Computed values

K2 Mn1 O4 (space group Pnma)
functional: r2SCAN+U
K0: 31 GPa

infinite-layer SrFeO2 (space group P4/mmm), (101) surface
functional: DFT-r2SCAN
surface energy σ: 0.95 J/m^2

Hg5Te4S (space group R3m), (11-26) surface
functional: r2SCAN+rVV10
surface energy σ: 0.30 J/m^2

As1 Se1 Y1 (space group P4/nmm)
functional: r2SCAN+rVV10
calculated bandgap energy: 0.00 eV

B1 Ca1 H1 O3 (space group P21/c)
functional: DFT-HSE06
calculated lowest direct bandgap: 6.85 eV

Fe4 Pt1 (space group I4/mmm), (110) surface
functional: DFT-r2SCAN
work function: 4.76 eV

LaMn2Si2 (space group I4/mmm)
functional: DFT-PBEsol
calculated bandgap energy: 0.00 eV

Fe2 Mn1 Si1 (space group Fm-3m), double counting: fixed, bands: pbesol, kelvin: 600
functional: PBEsol+DMFT at 600 K with a fixed double counting, paramagnetic
charge gap of the paramagnetic DMFT solution: 0.0 eV
long-lived local magnetic moment (DMFT): 2.72 μB
maximum instantaneous local moment along a single axis (DMFT): 3.06 μB

O'3-NaNiO2 (space group C2/m), gap: own, wavelength: 589, thickness: 500
functional: r2SCAN+U
calculated offset of the absorption edge above Eg: 0.33 eV
calculated EP at the smallest direct gap: 0.09 eV
n(589 nm): 3.18
Δn at 589 nm: 1.906

Ga1 Mn2 Ru1 (space group F-43m)
functional: DFT-r2SCAN
elastic shear modulus: 69 GPa
E: 178 GPa

AuBe5-type ZrCu5
functional: DFT-r2SCAN
mean atomic volume: 13.2 Å³ per atom

quadruple perovskite CaCu3Ti4O12
functional: DFT-r2SCAN
formation enthalpy: -2.58 eV atom⁻¹

C2 Co3 O10 Se2 (space group C2/m)
functional: r2SCAN+U
formation enthalpy: -1.20 eV atom⁻¹

Co1 Ge2 Zr1 (space group Pbam)
functional: DFT-r2SCAN
elastic shear modulus: 88 GPa
E: 219 GPa

Sc3MgCo8 (space group R3m)
functional: PBEsol, harmonic
PBEsol frequency of the lowest zone-center optical mode (imaginary given as negative): 113 cm⁻¹
highest Γ-point phonon frequency without LO-TO splitting (PBEsol): 336 cm⁻¹
PBEsol frequency of the softest cell-doubling mode (negative values denote imaginary modes): 60 cm⁻¹
most negative imaginary-mode wavenumber calculated with the PBEsol functional (0 if none): 0 cm⁻¹
PBEsol highest phonon frequency ω_max: 336 cm⁻¹
average phonon frequency (PBEsol): 201 cm⁻¹

O1 Ta1 (space group Pm-3m)
functional: DFT-r2SCAN
formation enthalpy: -2.17 eV atom⁻¹

Al2 Ba1 Mg2 N4 (space group Cm)
functional: AFQMC on the volume (with the RPA's size correction)
AFQMC bulk modulus: 131.5 GPa
V0 (AFQMC): 12.90 Å³ per atom
volume correction ΔV/V from AFQMC: 0.5 %

Co2 Ga1 Sn1 (space group Fm-3m), (110) surface
functional: DFT-r2SCAN
surface energy σ: 1.10 J/m^2

C1 In2 Nb3 (space group P4132)
functional: DFT-r2SCAN
calculated bandgap energy: 0.00 eV

Fe1 La3 Mn1 Se7 (space group P63)
functional: DFT-r2SCAN
formation enthalpy: -1.71 eV atom⁻¹

As1 Be1 Ge1 P1 (space group Cc)
functional: r2SCAN+rVV10
net magnetization: 0.00 Bohr magnetons per atom

Al2O3 (space group Pbcn), (211) surface
functional: DFT-r2SCAN
surface energy σ: 1.84 J/m^2
experiment: Al2O3 (phase not stated): mean surface energy = 0.905 J/m² (polycrystal)

Co7 W1 (space group P-6m2)
functional: DFT-r2SCAN
K0: 231 GPa

Cu1 Ga1 Mn1 S3 (space group Cm)
functional: DFT-r2SCAN
maximum local moment m_max: 4.11 μB
μ0M: 0.00 T
energy gain of the FM state over the most stable alternative spin configuration: -65 meV per magnetic atom

Pd1 Sn2 Yb1 (space group Cmcm)
functional: DFT-r2SCAN
K0: 75 GPa

Ba1 Li1 N1 (space group P42/mmc)
functional: the RPA on formation and cohesion (on r2SCAN's orbitals)
formation energy from exact exchange plus RPA correlation (EXX+RPA): -0.458 eV atom⁻¹
RPA cohesive energy: 3.12 eV atom⁻¹

Sc2S3 (space group Fddd)
functional: DFT-r2SCAN
elastic shear modulus: 42 GPa
E: 102 GPa

C7 Nb10 (space group C2/m)
functional: PBEsol+DMFT at 600 K with a fixed double counting
proportion of states on the magnetic ions at the poorer edge of the DMFT band gap, defined as 0 if the gap is absent or set by a broad band: 0.00 %

Ca3 Mo1 O6 (space group R-3), (21-34) surface
functional: DFT-r2SCAN
E_vac − E_VBM: 4.58 eV

H4 La1 Th1 (space group I41/amd)
functional: the RPA on the volume (on r2SCAN's orbitals)
RPA atomic volume: 13.99 Å³ per atom

cementite-type Pd3Si
functional: DFT-r2SCAN
elastic shear modulus: 48 GPa
E: 132 GPa

Bi1 Mn2 O6 Sb1 (space group Pnma)
functional: r2SCAN+U
formation enthalpy: -1.64 eV atom⁻¹